monoclinic Cd₅HgS₃Te₃ (Cm) | optPBE-vdW (remark: doubtful: the gap is so narrow that the bands may be inverted) | reciprocal of the direction-averaged inverse hole effective mass: 0.115 m₀
tetragonal Cs₂PtF₄Br₂ (I4/mmm) | r²SCAN | reciprocal of the direction-averaged inverse hole effective mass: 1.735 m₀
trigonal magnesium orthogermanate (Mg₂GeO₄) (P3̄m1) | GGA-PBEsol | reciprocal of the direction-averaged inverse hole effective mass: 5.397 m₀ | VRH shear modulus G: 62.77 GPa | polycrystalline Young's modulus (Hill): 158.9 GPa | C11: 170.5 GPa | C12: 71.90 GPa | C13: 60.54 GPa [measured: Mg2GeO4 (spinel, Fd-3m): shear modulus = 110 GPa (single crystal, 298 K)]
monoclinic Zr₂FePtSbAs (Cc) | r²SCAN (remark: doubtful) | reciprocal of the direction-averaged inverse hole effective mass: 1.134 m₀
triclinic BaSrCu₂O₃ (P1̄) | GGA-PBEsol (remark: doubtful) | reciprocal of the direction-averaged inverse hole effective mass: 3.700 m₀
monoclinic Al₃In₂GaP₄As₂ (Cm) | r²SCAN | reciprocal of the direction-averaged inverse hole effective mass: 0.264 m₀ | In₅GaP₄As₂–Al₅GaP₄As₂ mixing energy (Cm endmembers as reference): 11.35 meV/atom
triclinic Zn₂Sn₂P₂BiSb (P1) | r²SCAN (remark: doubtful: the gap is so narrow that the bands may be inverted) | reciprocal of the direction-averaged inverse hole effective mass: 0.120 m₀
PbSn4S5 (I4) | AM05 | reciprocal of the direction-averaged inverse hole effective mass: 0.251 m₀
monoclinic Li₆Ba₄TaNbN₈ (C2) | MS0 | reciprocal of the direction-averaged inverse hole effective mass: 1.756 m₀
orthorhombic PbAl₂SnO₆ (Amm2) | r²SCAN | reciprocal of the direction-averaged inverse hole effective mass: 1.262 m₀ | highest Γ-point phonon frequency of the simulation cell: 807.0 cm-1
Ag2Cr2SiS6 (C2/m) | r²SCAN (remark: not the ground state) | reciprocal of the direction-averaged inverse hole effective mass: 1.206 m₀ | largest atomic spin magnetic moment: 2.853 μ_B
Ga2SeS (Pm) | r²SCAN+D3(BJ) | reciprocal of the direction-averaged inverse hole effective mass: 0.405 m₀
NaHg2GaO4 (I-42m) | HSE | reciprocal of the direction-averaged inverse hole effective mass: 0.638 m₀
orthorhombic Mg₅S₃Te₂ (Immm) | r²SCAN | reciprocal of the direction-averaged inverse hole effective mass: 0.404 m₀
rhombohedral La₂YScO₆ (R3) | mTASK | reciprocal of the direction-averaged inverse hole effective mass: 1.504 m₀
monoclinic YLuGe₂O₇ (C2) | AM05 | reciprocal of the direction-averaged inverse hole effective mass: 2.086 m₀ | Lu₂Ge₂O₇–Y₂Ge₂O₇ mixing energy (C2/m endmembers as reference): -5.433 meV/atom